First-principles data

1. GeCl3 (space group #148): HSE06+D3 electron effective mass m* 1.49 m₀